compound, space group, theory, energy relative to the wurtzite structure [meV/atom]
TeZn, "R3m, no. 160", PBE+D3(BJ), -4.75